Computed values

formula	space group	case	method	remark	result
In3Al2As5	Cm	-	GGA-PBE	doubtful: the gap is so narrow that the bands may be inverted	hole mass (harmonic mean over directions) 0.056 m_e
HfO9Pb3Zr2	Amm2	-	LAK	-	hole mass (harmonic mean over directions) 0.645 m_e
CaIn2P2	P63/mmc	-	GGA-PBEsol	-	hole mass (harmonic mean over directions) 0.134 m_e
ordered Ge0.25Si0.75O2	C2	+2% equibiaxial strain in (001)	PBE+D3(BJ)	-	hole mass (harmonic mean over directions) 2.442 m_e
Hf2S8SnZr	I-42m	-	r²SCAN	-	hole mass (harmonic mean over directions) 0.660 m_e
Sb2Se2Te	-	atomically thin sheet, uniaxial strain of +2.25% in the sheet plane, transverse to the shortest primitive vector, no Poisson relaxation	r²SCAN	-	hole mass (harmonic mean over directions) 0.695 m_e; energy relative to the unstrained cell 3.047 meV/atom; uniaxial stress, positive in tension 1.480 N/m
MgO7Zn6	C2/m	+1.2% axial strain in the [010] direction	r²SCAN	doubtful	hole mass (harmonic mean over directions) 1.051 m_e
Ge8S2Se5Te	Pm	+2% uniaxial strain along [100], other dimensions held	rev-vdW-DF2	-	hole mass (harmonic mean over directions) 0.472 m_e; energy relative to the unstrained cell 0.874 meV/atom; uniaxial stress, positive in tension 0.682 GPa
Ba3Hf2O9Zr	P4/mmm	+3% axial strain in the [001] direction	revPBE	doubtful	hole mass (harmonic mean over directions) 1.221 m_e
BiCl6Rb2Tl	Fm-3m	-	GGA-PBEsol	-	hole mass (harmonic mean over directions) 0.174 m_e
ordered Ga0.5Al0.5P	P3m1	[11-20] axis strained by +1.5%, remaining dimensions unchanged	GGA-PBE	-	hole mass (harmonic mean over directions) 0.305 m_e; energy relative to the unstrained cell 2.036 meV/atom; uniaxial stress, positive in tension 2.169 GPa
HfO8Si2Zr	I-4m2	-0.8% axial strain in the [100] direction	GGA-PBEsol	-	hole mass (harmonic mean over directions) 2.232 m_e; energy relative to the unstrained cell 0.928 meV/atom; uniaxial stress, positive in tension -3.099 GPa
Cs3ZnBr5	I4/mcm	-1.5% biaxial strain in the (001) plane	r²SCAN	doubtful	hole mass (harmonic mean over directions) 2.104 m_e
AsMg2RbSe	I-4m2	-	LDA	doubtful	hole mass (harmonic mean over directions) 0.948 m_e
Ge2HfO8Zr	C2/m	+0.5% axial strain in the [010] direction	AM05	-	hole mass (harmonic mean over directions) 1.715 m_e
AlAs6Ga5	Cm	+1% (001) biaxial strain, out-of-plane dimension fixed	r²SCAN	-	hole mass (harmonic mean over directions) 0.150 m_e; energy relative to the unstrained cell 2.276 meV/atom; mean in-plane stress, positive in tension 1.682 GPa